Calculated properties

- CuIr3 in Cmmm: WC electronic DOS in a window of about ±0.2 eV centered on the Fermi energy 1.515 states/eV per atom, mean Fermi velocity ⟨v_F⟩ 3.208 10⁵ m/s
- Cd₂PoSe in I4̄2d: rVV10 atomic volume 34.6 Å³ per atom